Simulation summary

Within r²SCAN on r²SCAN+rVV10 geometries, an unsupported (011) nanosheet comprising 8 cationic layers of orthorhombic Pca21-HfO$_2$ (polar axis c, at +3% biaxial strain, bare, faces named by its polarization as cut) (remark: not checked against measurements) is found to have an E$_{bulk}$(parent crystal, same strain) − E$_{bulk}$(monoclinic P21/c, unstrained) of 117.3 meV per cation.
Within RPBE, the hop of a single Ni impurity into an adjacent Mo vacancy in cubic Mo in Im$\bar{3}$m, cubic (2.73 Å jump with fractional vector 0.5, 0.5, 0.5) (remark: not checked against measurements) is found to have a saddle-point energy relative to the initial state of 0.61 eV.
Within rev-vdW-DF2, AlI$_2$* dissociation to AlI* + I* on the Al$_3$Sc(111) surface exposing both Al and Sc (remark: this method puts whole depositions too far uphill) is found to have a reaction energy E$_{rxn}$, non-interacting separate adsorbates of -0.18 eV.
Within DD-PBE0 + transition-state theory with r²SCAN prefactors, interstitial H in amorphous Ga-Zn oxide (Ga:Zn = 2:1) (168-atom sample no. 4) (remark: a learned potential made the glass; the activation energy is too high, to judge by measurements) is found to have a log₁₀ D$_{eff}$ (cm² s⁻¹) at 100 °C, accounting for trapping in charge state -1, with the Fermi level at the conduction-band minimum of -27.4, a log₁₀ D$_{eff}$ (cm² s⁻¹) at 200 °C, accounting for trapping in charge state -1, with the Fermi level at the conduction-band minimum of -21.6, a log₁₀ D$_{eff}$ (cm² s⁻¹) at 300 °C, accounting for trapping in charge state -1, with the Fermi level at the conduction-band minimum of -17.9 and a log₁₀ D$_{eff}$ (cm² s⁻¹) at 400 °C, accounting for trapping in charge state -1, with the Fermi level at the conduction-band minimum of -15.2.
Within ωB97M-V//r²SCAN+rVV10, atomic Cl adsorbed on Si(111), with one Cl on each top Si atom (coverage 0.87 per nm²) (remark: not checked against measurements; a bond of the surface opens) is found to have an E$_{ad}$ (negative values indicate attraction to the surface) of -0.26 eV and an adsorption energy with respect to 1/2 Cl$_2$(g) of 0.99 eV.
Dimethylbis(methylcyclopentadienyl)hafnium adsorbed on a full inhibitor layer of aniline (bound by aniline → C6H6N* + ½ H2; 2.0 per nm²) on bare W(110) (1.48 nm² cell, gas at 10 Pa) was studied in transition-state theory on optB88-vdW//r²SCAN+rVV10 (remark: not checked against measurements; with estimated vibrations), where its log10 of the equilibrium site occupancy (fraction of sites) by the intact molecule at 250 °C, neglecting reactions equals -4.1.
Within PBEsol, polar orthorhombic (Pca21) Hf0.5Zr0.5O2 with Ca on 6.25% of the cation sites and Nb on 12.5% of the cation sites (stress-free, one quasi-random Hf13Zr13Nb4Ca2O64 cell, single domain, axis 1 the long one and 3 along the polarization as counted from fluorite) (remark: not checked against measurements) is found to have a piezoelectric stress constant e33 of -1.58 C/m², a piezoelectric stress constant e31 of -1.85 C/m², a piezoelectric stress constant e32 of -1.72 C/m², a piezoelectric stress constant e15 of -0.19 C/m² and a piezoelectric stress constant e24 of 0.88 C/m².
Within HSE06 + one-dimensional multiphonon theory, a vacancy on the O sublattice next to an Al-for-Zn substitution (VO–AlZn) in monoclinic InGaZnO$_4$ in P2/m, monoclinic (with its cations ordered, on the O site with 3 In + 1 Zn neighbours at a mean 2.12 Å, net spin 1 μB at charge +2 and 0 μB at charge +1, in a metastable form at charge +1) (remark: one charge is never the lowest (negative U); the pair isn't bound at some charges; near or past the s-wave limit, so it only shows fast capture; such values missed their lab check badly, and real capture can be far faster) is found to have a direct non-radiative multiphonon capture cross-section for electrons at room temperature, defect initially in charge state +2 of 6.5e-12 cm², a direct non-radiative multiphonon capture cross-section for electrons at 150 K, defect initially in charge state +2 of 1.5e-11 cm², a direct non-radiative multiphonon capture cross-section for electrons at 450 K, defect initially in charge state +2 of 3.9e-12 cm², a direct multiphonon electron capture coefficient at room temperature for the defect in charge state +2 of 0.00015 cm³/s and an activation energy of the electron capture cross-section near 300 K, charge state +2 of -0.03 eV.
Within r²SCAN+rVV10 on rescaled PBEsol geometries, the (110) face of NiSi$_2$ (fluorite structure, unreconstructed, terrace ending in a whole Si-Ni-Si layer, vicinal to (111), third lowest-energy edge termination in PBEsol at midway chemical potentials, whose least coordinated atom is Si with 3 neighbours, with 1 more Si atom per period than the crystal and its terraces would have) (remark: not checked against measurements) is found to have a surface energy σ (chemical potentials midway between the pure elements' limits) of 2.37 J m-2.
the aqueous Zr(OH)$_2$F-OZr(OH)$_3$ + HF + H$_3$O⁺ reaction (Zr–O cleavage, ZrO$_2$ cluster model) (3 further explicit waters, etchant at 1 mol/L, its parts already together, an alternative to the lowest path found, a path on which the metal first binds the new group) was studied in LC-ωPBE-D3(BJ)/SMD//B3LYP-D4 (remark: this method missed its lab check; the metal has fewer neighbors than in many solids, so may react far more easily than its film; the metal may hold too few waters; ωB97M-V's barriers on metals are below measured ones; forms with a further bridge, which can be much lower, were left out), where its Gibbs free energy barrier at 25 °C (largest rise from the reactants or any preceding minimum) equals 59.8 kJ mol⁻¹.
The reaction Hf(NMe2)4 → Hf(NMe2)3* + NMe2* (dissociative adsorption) on clean monoclinic ZrO$_2$($\bar{1}$11) (1.33 nm² cell) was studied in r²SCAN+rVV10 (remark: this method missed its lab check on barriers; a higher saddle may lie on the way), where its activation energy from the adsorbed state equals 0.84 eV, its apparent barrier referenced to separated reactants equals -2.89 eV and its E$_a$,rev equals 0.34 eV.
Within r2SCAN, a regular Si-Si bond with added NH near the interface of nitrided SiO2 on Si(001) (1.2 Å into the Si from interface 1) (remark: one site in one model; one charge is only metastable; a lower structure may be missing; the same calculation in HSE06 missed its lab check) is found to have a 0/-1 trap level above the silicon valence band edge of 3.22 eV and a 0/-2 trap level above the silicon valence band edge of 1.98 eV.
A Zn atom (bonded to 4 O at 1.92 to 2.01 Å) in amorphous oxide with a metal composition of In:Ga:Zn = 3:1:1 (defect-free, quenched sample 4) was studied in r2SCAN (remark: such values missed their lab check; a learned potential made the glass), where its ⁶⁷Zn quadrupolar coupling constant C_Q equals -18.1 MHz and its η (EFG) equals 0.81.
Within HSE06 on r²SCAN geometries, a Zn atom (bonded to 4 O; 3.05 Å from the defect) at interstitial H (charge -1; as a hydroxyl; nearest metals Zn at 2.5 Å, Zn at 2.5 Å, Zn at 2.6 Å, Zn at 2.8 Å and Zn at 3.0 Å) in amorphous oxide with a metal composition of In:Ga:Zn = 1:3:6 (remark: such values missed their lab check; a learned potential made the glass; it may ionize in a larger cell; metals trap two of the electrons, and in HSE06 such forms are almost never as stable as charge +1) is found to have a ⁶⁷Zn quadrupolar coupling constant C_Q of -23.8 MHz.
Within rev-vdW-DF2//r²SCAN+rVV10, the reaction HI(g) → I(surface) + 1/2 H2(g) on I/Al(110) with 4.4 I atoms nm⁻² adsorbed on the originally clean surface (0.90 nm² cell) (remark: r2SCAN+rVV10 missed its lab check) is found to have a ΔE$_r$ averaged over coverage from 0 to this value of -1.60 eV.
the gas-phase dissociation GeCl2(NMe3) → GeCl2 + NMe3 was studied in r²SCAN-D4//ωB97X-D3(BJ) (remark: not checked against measurements), where its bond dissociation energy D_0 equals 1.17 eV.